Calculated properties

Calculations on N_i in wurtzite aluminum nitride (charge 0, spin 1/2, about Cs symmetry, nucleus: Al with 4 N at 1.87 to 1.90 Å, 4.44 Å from the atom with the most spin, mean of 2 alike) with PBEsol on HSE06 geometries yield a ²⁷Al quadrupolar coupling constant of 2.34 MHz and a Voronoi spin population of the atom of 0.003 electrons.

Calculations on Fe_i in alpha-alumina (R-3c, No. 167) (charge +3, spin 1/2, about Ci symmetry, nucleus: Al with 6 O at 1.80 to 2.10 Å, 2.85 Å from the atom with the most spin, mean of 2 alike, the higher in isotropic coupling's size of 2 such) with PBEsol on HSE06 geometries yield a ²⁷Al quadrupolar coupling constant of -2.96 MHz and a Voronoi spin population of the atom of 0.003 electrons.